DFT results

La2AsTe(10-10) surface (No. 166), 11.4 Å film | optB88-vdW (remark: doubtful: it includes the strain energy of another functional's geometry) | γ_surf 1.2 J m⁻²
CuAuYMg(110) surface (No. 216), 4.7 Å film | HSE06 | density of states N(E) averaged over approximately EF ± 0.2 eV 0.717 states/eV per atom
Ga4CuPt3Y2 (No. 21), yttrium-site lutetium, 1 in 6 | HSE06 (remark: doubtful: the cells may differ in a second way, such as a distortion that only some of them made, so their differences needn't come from the stated change) | density of states N(E) averaged over approximately EF ± 0.4 eV 0.402 states/eV per atom
Pt5Mo (No. 65) | r2SCAN | computed energy band gap 0.0 eV
TaSn3S4Se4 (Pm), Cl substituting for Se (site 1 of 3), 1 in 8 | HSE06+D3(BJ) | substitution energy E_sub -0.7 eV
KCr5Se8 (C2/m), neutral Cr vacancy (site 2 of 3), 28-atom cell | PBEsol (remark: doubtful: it relaxed to a cell whose proportions differ from the given one's by over 8%) | net μ_spin per cell 24.05 μ_B | largest on-site spin moment 2.817 μ_B
TiNb2N3 (P-6m2), C substituting for N (next to 6 Nb), 1 in 12 | r2SCAN | a 2.946 angstrom | unit-cell edge length c 8.414 angstrom | mean distance between the dopant and its 6 nearest neighbours 2.224 angstrom | volumetric strain based on volume per atom 0.532 %
Pt2La3Ge4(010) surface (No. 12), 4.3 Å film | PBEsol | work function 4.0 eV
PbAgSeF (No. 129), neutral native silver interstitial, 32-atom cell | PBEsol | computed largest Eg near the Fermi energy 0.794 eV | computed E_gap (HOMO-LUMO) 0.000 eV
AlGaMg3N4 (No. 9), aluminum-site cobalt, 1 in 4 | r2SCAN+rVV10 | computed largest Eg near the Fermi energy 0.791 eV | computed E_gap (HOMO-LUMO) 0.791 eV
InRh2Ba(10-10) surface (No. 166), 8.0 Å film | PBEsol | work function 3.4 eV
Ga2VZr6, (10-10)-oriented film, about 13 Å thick (on the ordered crystal's own axes) | r2SCAN | density of states N(E) averaged over approximately EF ± 0.2 eV 1.008 states/eV per atom
GdKTe2 (No. 166) | r2SCAN | heat of formation -1.6 eV per atom
Rb2Te5 (C2/m), (001) surface, 10.2 Å film | vdW-DF2 | ionization potential (IP) 3.6 eV
PdNbZr2 (No. 123) | HSE06 | density of states N(E) averaged over approximately EF ± 0.2 eV 0.664 states/eV per atom | mean carrier speed at the Fermi energy 4.751 10⁵ m/s
Sc5AsSe4 (Immm), (100) surface, 3.8 Å film | rev-vdW-DF2 (remark: doubtful: it includes the strain energy of another functional's geometry) | γ_surf 1.0 J m⁻²
Sn4Pb4S7Se (No. 6), tin-site antimony (site 1 of 4), 1 in 8 | PBEsol | a 8.281 angstrom | b 4.134 angstrom | unit-cell edge length c 11.68 angstrom | mean distance between the dopant and its 6 nearest neighbours 2.815 angstrom | volumetric strain based on volume per atom 0.045 %
WTa2, (110)-oriented film, about 9 Å thick ({611} on the underlying cubic axes), with Mn for the outermost W | r2SCAN | work function 3.8 eV
Ni2BaSi(10-10) surface (No. 166), 11.6 Å film | HSE06 (remark: doubtful: it includes the strain energy of another functional's geometry) | γ_surf 1.2 J m⁻²
In5Ga2Sn4 (C2/m), Pb substituting for Sn (8-fold site), 1 in 12 | r2SCAN+SOC (remark: doubtful) | density of states N(E) averaged over approximately EF ± 0.4 eV 0.435 states/eV per atom
Sn2TaTi3(10-10) surface (No. 164), 4.0 Å film | EV93 | computed energy band gap 0.0 eV
Pd4RuTi3(110) surface (No. 123), 11.2 Å film | BEEF-vdW (remark: doubtful: it includes the strain energy of another functional's geometry) | γ_surf 1.7 J m⁻²
HfTa3Mn8 (P3m1), Co substituting for Mn (site 4 of 4), 12.5% Co | r2SCAN (remark: doubtful: the cells may be in different spin or electronic states, so their differences needn't come from the stated change) | a 4.882 angstrom | unit-cell edge length c 7.979 angstrom | mean distance between the dopant and its 6 nearest neighbours 2.438 angstrom | volumetric strain based on volume per atom -3.247 %
Au2Cs4AsP (No. 38) | r2SCAN | transverse wave speed cT in a polycrystalline solid 1.014 km s⁻¹ | ΘD (elastic) 102.6 K
Zn2Co3Ge2 (No. 166), cobalt-site palladium (11-fold site), 1 in 12 | r2SCAN | a 3.993 angstrom | unit-cell edge length c 19.56 angstrom | mean distance between the dopant and its 11 nearest neighbours 2.613 angstrom | volumetric strain based on volume per atom 2.068 %
Ba5Bi2P (P-1), neutral Ba vacancy (13-fold site), 32-atom cell | MS-PBEl | density of states N(E) averaged over approximately EF ± 0.4 eV 0.373 states/eV per atom
PbPdLa(10-10) surface (No. 189), 20.1 Å film | SevenNet-l3i5 (machine-learned potential) | γ_surf 0.7 J m⁻²
Al4GaPAs4(010) surface (No. 8), 6.0 Å film | HSE06 | electron affinity 4.9 eV
Zr3CAs(110) surface (No. 63), 10.0 Å film | r2SCAN | density of states N(E) averaged over approximately EF ± 0.2 eV 0.658 states/eV per atom
SnLa4SbSe2 (No. 10), neutral vacant lanthanum site (next to 1 Sb, 3 Se and 2 Sn), 32-atom cell, from the pure elements | HSE06 (remark: doubtful: it includes the strain energy of another functional's geometry) | ΔEf 4.1 eV
Al5GaSc2N8 (No. 8), neutral vacant aluminum site (site 2 of 4), 64-atom cell, from the pure elements | r2SCAN+D3(BJ) | ΔEf 9.8 eV
GeSi2 (Pmna), neutral Si vacancy (next to 1 Ge and 3 Si), 24-atom cell | GFN1-xTB (tight binding) | computed E_gap (HOMO-LUMO) 0.000 eV